Calculated properties

| crystal | symmetry | functional | result |
|---|---|---|---|
| CaIr2P2 | P3221 | r²SCAN + spin-orbit coupling | spin-orbit-induced spin splitting in the valence band 120 meV; conduction-band spin splitting Δ<sub>c</sub> 180 meV |
| Rb2Cu3(SeO3)4 | P-1 | r²SCAN+U | volume 15.7 Å^3/atom |
| cobalt gallium germanide (Co<sub>4</sub>Ga<sub>3</sub>Ge) | No. 123 | r²SCAN | free-carrier plasma energy without interband screening 4.49 eV; minimum unscreened plasma energy over polarizations 2.97 eV; solar absorptance of an opaque sample 47 %; light transmittance τ<sub>v</sub> of a 10 nm layer 31 %; average interband dielectric loss factor ε″ over the 800–2500 nm band 24 |
| BSCCO-2212 (BSCCO-2212) | No. 37 | r²SCAN+U+rVV10 | main component V<sub>zz</sub> of the EFG tensor at Sr -2.17 ×10²¹ V/m²; Sr-site field-gradient asymmetry parameter 0.52; magnitude of the Sr quadrupole coupling constant 16.0 MHz; highest zero-field quadrupole resonance frequency of the Sr nuclei 2.60 MHz; main component V<sub>zz</sub> of the EFG tensor at Ca -1.32 ×10²¹ V/m²; Ca-site field-gradient asymmetry parameter 0.09 |
| CrRu<sub>3</sub>Ga<sub>2</sub> intermetallic | No. 123 | r²SCAN | magnitude of the Ga quadrupole coupling constant 4.49 MHz; highest zero-field quadrupole resonance frequency of the Ga nuclei 2.24 MHz |
| BaAg<sub>2</sub>ZnAl intermetallic | No. 44 | r²SCAN | plasma energy ħω_p 4.78 eV; v<sub>F</sub>,rms 6.59 ×10⁵ m/s; ρ<sub>0</sub> × λ 15.3 ×10⁻¹⁶ Ω m²; lowest plasma frequency ω<sub>p</sub> 3.48 eV; highest plasma frequency ω<sub>p</sub> in any direction 5.57 eV; product of bulk resistivity and mean free path (ρ<sub>0λ</sub>) along the optimal axis 11.6 ×10⁻¹⁶ Ω m² |
| VO<sub>2</sub> (vanadium(IV) oxide) | No. 62 | r²SCAN+U shifted to the HSE06 gap | calculated absorption onset relative to the band gap 0.26 eV; photon energy at which the direct absorption coefficient reaches 10 μm⁻¹ 2.86 eV; direct absorption coefficient at 589 nm 0.00 per μm; photovoltaic efficiency limit of a 0.5 μm film from direct optical transitions 9.6 % |
| zirconium tin boride (Zr<sub>3</sub>SnB) | No. 63 | r²SCAN | elastic modulus c<sub>44</sub> 82.6 GPa; elastic modulus c<sub>55</sub> 86.3 GPa; elastic modulus c<sub>66</sub> 98.7 GPa |